According to DFT (PBE), tetragonal AlCsF4 (space group I41/amd, #141) has a net magnetization of 0.00 μB per atom.